With optB88-vdW, we obtain for the Rb2MoO2S2(001) surface (C2/c) (4.2 Å thick film) a conduction band minimum below the vacuum level of 2.95 eV.
With HSE06, we obtain for the (100) surface of YTaO4 (Pmn21) (8.9 Å film) a conduction band minimum below the vacuum level of 1.42 eV.
With HSE06+D3, we obtain for a freestanding sheet of Sn2Ge2S3Se5 (Pm) (3 ML) (remark: doubtful) a conduction band minimum below the vacuum level of 5.57 eV.
Calculations on the Pb3Sn2SeTe4(110) surface (I4/mmm) (12.6 Å thick film) with HISS yield a conduction band minimum below the vacuum level of 3.55 eV.
With HSE06, we obtain for the SnGe3(110) surface (Pmm2) (H-passivated thin film, t = 7.1 Å) a conduction band minimum below the vacuum level of 3.28 eV.
With mTASK, we obtain for the (100) surface of HgSe (Pmn21) (3.9 Å film) a conduction band minimum below the vacuum level of 3.39 eV.
Calculations on the CdTe(001) surface (Pnma) (7.7 Å thick film) with r2SCAN (remark: doubtful: the cells may differ in a second way, such as a distortion that only some of them made, so their differences needn't come from the stated change) yield a conduction band minimum below the vacuum level of 3.91 eV. Measurements on CdTe (zinc blende, F-43m) find an electron affinity of 4.28 eV (300 K).
Calculations on the BaZrWN4(110) surface (P2_1/m) (8.0 Å thick film) with mTASK (remark: doubtful: the cells may differ in a second way, such as a distortion that only some of them made, so their differences needn't come from the stated change) yield a conduction band minimum below the vacuum level of 0.46 eV.
Calculations on a sheet of WMoSSe3 (P2/m) (1 layer) with HSE06+D3 (remark: doubtful) yield a conduction band minimum below the vacuum level of 3.51 eV.
With r2SCAN, we obtain for the In3Al2P4As(010) surface (Imm2) (8.1 Å thick film) a conduction band minimum below the vacuum level of 4.02 eV.
With HSEsol, we obtain for the (010) surface of NaO (Immm) (12.1 Å film) a conduction band minimum below the vacuum level of 1.78 eV.
Calculations on a sheet of Hf4SSe6Te (Cm) (1 layer) with HSE06+D3 yield a conduction band minimum below the vacuum level of 4.77 eV.
Calculations on the MgCu2GeSe4(100) surface (I-42m) (8.6 Å thick film) with r2SCAN+D3(BJ) yield a conduction band minimum below the vacuum level of 4.51 eV.
Calculations on a (100) slab of PdF4 (ca. 12 Å thick, outermost fluorine exchanged for bromine) with PBEsol yield a conduction band minimum below the vacuum level of 7.36 eV.
Calculations on the TlO4Br(001) surface (Pnma) (7.6 Å thick film) with r2SCAN yield a conduction band minimum below the vacuum level of 4.08 eV.
Calculations on the (11-20) surface of Tl2CrF6 (P-3m1) (8.7 Å film) with HSE06 yield a conduction band minimum below the vacuum level of 5.84 eV.
Calculations on the SrScCuTe3(110) surface (Cmcm) (4.0 Å thick film) with GAM yield a conduction band minimum below the vacuum level of 3.82 eV.
With PBEsol, we obtain for the LiInS2(100) surface (Pna2_1) (3.4 Å thick film) a conduction band minimum below the vacuum level of 3.76 eV.
With r2SCAN+D3(BJ)-ATM, we obtain for the CaHe2ZrF6(110) surface (Fm-3m) (9.0 Å thick film) a conduction band minimum below the vacuum level of 3.10 eV.
With HSE06, we obtain for a Be substitutional on B in a sheet of UB2O6 (1 out of 6) a conduction band minimum below the vacuum level of 8.21 eV.
Calculations on the Bi2Se3(0001) surface (R-3c) (9.7 Å thick film) with MS-PBEl yield a conduction band minimum below the vacuum level of 3.80 eV.
Calculations on a freestanding sheet of TlOCl (Pmmn) (1L) with HSEsol yield a conduction band minimum below the vacuum level of 6.18 eV.
With HISS, we obtain for the Sr2Ru3O8(110) surface (C2/m) (5.4 Å thick film) (remark: doubtful: this k-mesh is coarse for a metal) a conduction band minimum below the vacuum level of 2.59 eV.
With HSE06+D3, we obtain for a freestanding sheet of InSb3STe5 (Cm) (1L) (remark: doubtful) a conduction band minimum below the vacuum level of 4.50 eV.
With r2SCAN+D3(BJ)-ATM, we obtain for the In4GaP5(100) surface (I-4) (13.7 Å thick film) a conduction band minimum below the vacuum level of 3.40 eV.
Calculations on the Cu2CdGeSSe3(010) surface (Cm) (4.0 Å thick film) with r2SCAN+D3(BJ) yield a conduction band minimum below the vacuum level of 3.99 eV.
Calculations on a sheet of Mo3S2Se3Te (Cm) (2 layers) with r2SCAN+D3(BJ)-ATM+SOC (remark: doubtful) yield a conduction band minimum below the vacuum level of 3.66 eV.
Calculations on the RbLaSe2(11-20) surface (R-3m) (8.8 Å thick film) with r2SCAN yield a conduction band minimum below the vacuum level of 1.91 eV.
Calculations on the (100) surface of Mg2CdZn2Se5 (Imm2) (4.1 Å film) with HISS yield a conduction band minimum below the vacuum level of 3.09 eV.
Calculations on a freestanding sheet of Nb2Sn3S7Se3 (Cm) (2 ML) with LDA yield a conduction band minimum below the vacuum level of 5.76 eV.
With N12-SX, we obtain for the SnSi3(010) surface (Imm2) (H-passivated thin film, t = 13.2 Å) a conduction band minimum below the vacuum level of 3.52 eV.
With HSE06, we obtain for the KGdTe2(10-10) surface (R-3m) (7.7 Å thick film) a conduction band minimum below the vacuum level of 3.98 eV.